Crystal & Space group & Case & Method & Mean distance from Al to its 4 nearest neighbours [Å] & Mean distance from Ga to its 4 nearest neighbours [Å] \\
\hline
Sc2In2AlGaN6 & Cm, monoclinic & (2,2) superlattice & DFT (PBE) & 1.917 & 1.975 \\